Calculated properties

* joint attack of HF and H3O⁺ in water that cleaves the Si–O bond of SiF3-OGe(OH)3 (a molecular model of SiGe oxide), associative route in 1 M pre-associated etchant with 3 extra explicit solvent waters: r2SCAN-D4/SMD//B3LYP-D4 (remark: this method missed its lab check) G_rel of the 4th TS (Si–O bond-breaking step, 25 °C, separated reactants as reference) 27.3 kJ/mol, Gibbs free energy of the product complex relative to the separated reactants at 25 °C 17.0 kJ/mol
* glassy AlF3, reaction Al* + F* + HCOOH(g) → Al(HCOO)* + HF(g) at a top Al atom (originally bonded to 5 F), surface unit cell of 1.39 nm²: RPBE//r2SCAN+rVV10 (remark: not checked against measurements; one site of one small amorphous model) reaction energy for uptake of the ligand -0.13 eV